Simulation summary

Compound & Space group & System & Theory & Result \\
\hline
CuAuI2 & C2/m & - & r2SCAN+rVV10, averaged at 300 K & avg. m_h* 0.56 m_e \\
Si2P4O3F2 & P2_1 & gap: G0W0, wavelength: 589, thickness: 500 & r2SCAN+rVV10 with independent particles and G0W0's gap & polarization anisotropy of the absorption onset 1.78 eV; linear absorption coefficient at a wavelength of 589 nm 7.02 per μm; maximum theoretical power conversion efficiency (PCE) of a solar absorber layer 500 nm thick 21.1 %; high-frequency dielectric constant ε_∞ in the independent-particle approximation 4.81 \\
K2CO2(CO3) & Amm2 & - & r²SCAN & mean atomic volume 14 A^3/atom \\
NaReN2 & P6_3/mmc & temperature: 300 & r²SCAN & r2SCAN BTE mean free path Λ_50 at 50% thermal conductivity accumulation at room temperature 106.9 nm \\